DFT results

crystal  system  theory  remark  ΔE_uptake of the ligand [eV]
bare α-Al2O3(0001)  reaction Al(dmae)2* + Hdmae(g) → Al(dmae)3* + H* (on O) (dmae = 2-dimethylaminoethoxide) at a top Al atom (originally bonded to 3 O), 1.37 nm² cell  ωB97M-V//r2SCAN+rVV10  not checked against measurements; a state may be metastable; crowded by its periodic images  -1.76